DFT results

UO$_2$F$_2$ (space group R$\bar{3}$m), electrons as charge carriers | r2SCAN+SOC (remark: The electrons are so heavy that they may hop rather than move in bands, which the calculation assumes) | S at carrier concentration 1e+18 cm⁻³ and T = 300 K: -835 μV K⁻¹ | S at carrier concentration 1e+19 cm⁻³ and T = 300 K: -637 μV K⁻¹ | S at carrier concentration 1e+20 cm⁻³ and T = 300 K: -438 μV K⁻¹ | S at carrier concentration 1e+21 cm⁻³ and T = 300 K: -238 μV K⁻¹